Simulation summary

Formula & Symmetry & Case & Functional & Softest optical mode frequency at q = 0 (negative if unstable) [cm⁻¹] \\
\hline
NaCdP & P4/nmm & - & PET-OMAD-S (machine-learned potential) & 87.54 \\
BiPSe3 & R3m & under 3 GPa & PET-OMat-S+D3(BJ) (machine-learned potential) & 35.63 \\
delafossite AgInO2 & R-3m & -3% uniaxial strain along [11-20] & HSE06 hybrid DFT & 79.94 \\
In2Ga2AsSbP2 & Pm & under 0.5 GPa & PET-OMAD-S (machine-learned potential) & 41.82 \\